{"compound": "V2Mn3Ru3", "space_group": "#160", "system": "neutral ruthenium monovacancy (site 2 of 3), 32-atom cell", "method": "DFT-PBEsol", "remark": "doubtful", "density of states within about 0.4 eV of the Fermi level [states/eV per atom]": 0.924, "spin polarisation near the Fermi level [%]": 47.22, "net spin moment of the cell [μB]": 25.1, "largest spin moment on one atom [μB]": 3.027}